DFT results

r2SCAN run on Tl2CuPdCl6 [I4/mmm] finished: states at Fermi level with spin-orbit coupling = 0.15 per eV per atom
r2SCAN run on Ta4NbSn [C2/m] finished: states at Fermi level with spin-orbit coupling = 0.78 per eV per atom